## 4H-SnS$_2$, V$_{\mathrm{Sn}}$
r²SCAN+rVV10 with HSE06 band edges results
trap level E$_t$ − E$_v$ (4+/2+): 0.62 eV
trap depth E$_c$ − E$_t$ (4+/2+): 1.53 eV
trap level E$_t$ − E$_v$ (2+/+): 0.94 eV
trap depth E$_c$ − E$_t$ (2+/+): 1.21 eV
trap level E$_t$ − E$_v$ (+/0): 0.98 eV
trap depth E$_c$ − E$_t$ (+/0): 1.17 eV

## zinc-blende SiGe in F-43m, As on Si's site next to P on Ge's site, an ordered alloy
r²SCAN results
remark: As_Si–P_Ge(+2) can rearrange into a lower defect; As_Si–P_Ge can rearrange into a lower defect
trap level E$_t$ − E$_v$ (2+/+): 0.07 eV

## ferroelectric orthorhombic HfO$_2$, Sr$_{\mathrm{Hf}}$-Y$_{\mathrm{Hf}}$
PBE0 results
remark: the host may rearrange around Sr_Hf–Y_Hf(+1)
trap level E$_t$ − E$_v$ (+/0): 1.02 eV

## Ba3As14 in P21/c, Sn on As's site, site 4e at 0.34 0.72 0.72
r²SCAN+rVV10 with HSE06 band edges results
remark: further charges may be stable
trap level E$_t$ − E$_v$ (0/−): 0.38 eV
trap depth E$_c$ − E$_t$ (0/−): 1.38 eV

## 4H-SiC in No. 186, complex formed by a substitutional F impurity at the C site and a substitutional vanadium impurity at the Si site
r²SCAN results
remark: F_C–V_Si(+4) may not be converged
trap level E$_t$ − E$_v$ (4+/3+): 0.02 eV

## diamond cubic Si in Fd-3m, Sn on Si's site next to interstitial Ni
HSE06 results
remark: Sn_Si–Ni_i(0) is lower with its parts further apart
trap level E$_t$ − E$_v$ (+/0): 0.13 eV
trap depth E$_c$ − E$_t$ (+/0): 1.01 eV

## monoclinic Ga$_2$O$_3$, N$_{\mathrm{O}}$-Ti$_{\mathrm{Ga}}$
r²SCAN results
remark: at or just beyond a band edge in HSE06
trap level E$_t$ − E$_v$ (0/−): 3.64 eV

## BaSr3F8 in Pm-3m, interstitial H
r²SCAN with HSE06 band edges results
trap level E$_t$ − E$_v$ (+/−): 5.46 eV
trap depth E$_c$ − E$_t$ (+/−): 3.16 eV

## pyrite-type PtN$_2$, S$_{\mathrm{N}}$
r²SCAN with HSE06 band edges results
trap level E$_t$ − E$_v$ (+/0): 2.33 eV
trap depth E$_c$ − E$_t$ (+/0): 0.11 eV

## Li4P2S6 in P-3m1, As on S's site, site 6i at 0.23 0.77 0.24
HSE06 results
trap level E$_t$ − E$_v$ (0/−): 1.77 eV
trap depth E$_c$ − E$_t$ (0/−): 1.95 eV

## scheelite-type ScVO4 in I41/a, Si on V's site
HSE06 results
trap level E$_t$ − E$_v$ (+/−): 0.94 eV
trap depth E$_c$ − E$_t$ (+/−): 3.04 eV

## cubic Y$_2$O$_3$, Ge$_{\mathrm{Y}}$-V$_{\mathrm{Y}}$
r²SCAN results
remark: Ge_Y–v_Y(+2) can rearrange into a lower defect; the host may rearrange around Ge_Y–v_Y(+2); a lower state of Ge_Y–v_Y(+2) may be missing; the host may rearrange around Ge_Y–v_Y(+1)
trap level E$_t$ − E$_v$ (2+/+): -0.39 eV

## ReBa$_2$LiN$_4$ in No. 11, Mg$_{\mathrm{Li}}$
HSE06 results
trap level E$_t$ − E$_v$ (+/0): 2.77 eV
trap depth E$_c$ − E$_t$ (+/0): 0.05 eV

## La3CuSiS7 in P63, Cu on Si's site
HSE06 results
remark: further charges may be stable
trap level E$_t$ − E$_v$ (0/2−): 1.04 eV
trap depth E$_c$ − E$_t$ (0/2−): 1.63 eV
trap level E$_t$ − E$_v$ (2−/3−): 1.62 eV
trap depth E$_c$ − E$_t$ (2−/3−): 1.05 eV

## ZnGa2GeN4 in I-42m, N vacancy
r²SCAN with HSE06 band edges results
trap level E$_t$ − E$_v$ (0/−): 2.96 eV
trap depth E$_c$ − E$_t$ (0/−): 0.03 eV

## 2H-WS$_2$ in No. 194, V$_{\mathrm{W}}$
r²SCAN results
remark: v_W(-3) may not be converged
trap level E$_t$ − E$_v$ (2−/3−): 1.19 eV